DFT results

With DFT-LDA, we obtain for B and Y co-doped wurtzite AlN (16.7% and 16.7% of cation sites, respectively) (stress-free, one quasi-random Al32B8Y8N48 cell, single domain) (remark: not checked against measurements) an elastic constant C11 of 245 GPa, an elastic constant C12 of 109 GPa, an elastic constant C13 of 116 GPa, an elastic constant C33 of 284 GPa and an elastic constant C44 of 92 GPa. Calculations on Mg and Zr co-doped wurtzite Al₀.₇₅Sc₀.₂₅N (8.33% and 8.33% of cation sites, respectively) (stress-free, one quasi-random Al28Sc12Zr4Mg4N48 cell, single domain) with DFT (r2SCAN) (remark: not checked against measurements) yield an elastic constant C11 of 292 GPa, an elastic constant C12 of 142 GPa, an elastic constant C13 of 129 GPa, an elastic constant C33 of 193 GPa and an elastic constant C44 of 98 GPa. With hybrid DFT (HSE06), we obtain for Pca2₁ ZrO₂ with Zn on 3.12% and W on 3.12% of the cation sites (stress-free, one quasi-random Zr30ZnWO64 cell, single domain, axis 1 the long one and 3 along the polarization as counted from fluorite) (remark: not checked against measurements) an elastic constant C11 of 290 GPa, an elastic constant C22 of 380 GPa, an elastic constant C33 of 378 GPa, an elastic constant C23 of 120 GPa, an elastic constant C13 of 77 GPa and an elastic constant C12 of 107 GPa. With DFT-LDA, we obtain for indium-doped wurtzite GaN (33.3% of cation sites) ((0001) film at +3% biaxial strain, one quasi-random Ga32In16N48 cell, single domain) (remark: not checked against measurements) an elastic constant C11 of 264 GPa, an elastic constant C12 of 90 GPa, an elastic constant C13 of 90 GPa, an elastic constant C33 of 277 GPa and an elastic constant C44 of 81 GPa.